When a complex of fluorine replacing carbon and a carbon-on-silicon antisite defect (FC–CSi) in 4H-silicon carbide (on the hexagonal site of Si and the quasi-cubic site of C, net spin 0 μB at charge +1 and 1 μB at charge 0) is calculated with HISS (remark: may be a broken-symmetry spin state; such values missed their lab check), the vertical emission energy if radiative (electron capture at charge +1) is 0.48 eV, the vertical photoionization energy (electron release from charge 0) is 2.21 eV, the vertical emission energy if radiative (hole capture at charge 0) is 1.47 eV and the vertical photoionization energy (hole release from charge +1) is 3.20 eV.